First-principles data

Calculations on the initial uptake of MoCl5 after the inhibitor ethanol (100 Pa; a full layer wherever it stays) on bare Mo(110) versus β-Si3N4(0001) with 6.0 OH and 6.0 NH per nm² (precursor at 10 Pa) with transition-state theory on rev-vdW-DF2//r²SCAN+rVV10 (no better than guessing on published processes) (remark: this method missed its lab check on sticking probabilities; first steps on ideal surfaces, not a film's selectivity; the slab has a lower form; this approach missed its lab check on selectivity; uptake on Mo(110) is rough; uptake on hydroxylated Si3N4 may be too high) yield an orders of magnitude in uptake-rate ratio, Mo(110) over hydroxylated Si₃N₄, at 250 °C of 6.5, an orders of magnitude in uptake-rate ratio, Mo(110) over hydroxylated Si₃N₄, at 400 °C of 6.0 and an orders of magnitude in uptake-rate ratio, Mo(110) over hydroxylated Si₃N₄, at 550 °C of 5.7.